{"compound": "thermal ALD of IrSi on Si-terminated IrSi(011) (axes b < a < c) from Ir(EtCp)(cod), then SiH4, then H2", "system": "doses: 10 Pa for 2 s then 100 Pa for 10 s then 100 Pa for 10 s, with 5 s purges, cod: 1,5-cyclooctadiene", "method": "a mean-field microkinetic model on r2SCAN+rVV10//rev-vdW-DF2 (worse than guessing on published processes)", "remark": "this model missed its lab check; growth from the precursor alone may be false; the model has no sink for the precursor's carbon, so any that stays limits growth; no growth of IrSi, with solid SiC favoured; that may be false, as this functional puts deposition too far uphill", "net Ir growth per cycle (200 °C) [atoms/nm²]": 0.00, "net Si growth per cycle (200 °C) [atoms/nm²]": 0.00, "net Ir growth per cycle (400 °C) [atoms/nm²]": 0.00, "net Si growth per cycle (400 °C) [atoms/nm²]": 0.00}
{"compound": "amorphous In-Ga-Zn-O (In:Ga:Zn = 4:2:3)", "system": "O atom (bonded to 3 In and 1 Zn; 3.29 Å from the defect) at an O vacancy (charge 0; the missing O was bonded to 3 In and 1 Zn; nearest metals Zn at 1.8 Å, In at 2.1 Å, In at 2.6 Å, In at 2.7 Å and Ga at 3.1 Å)", "method": "LAK on r2SCAN geometries", "remark": "such values missed their lab check; a learned potential made the glass", "quadrupole coupling C_Q of ¹⁷O [MHz]": -2.29}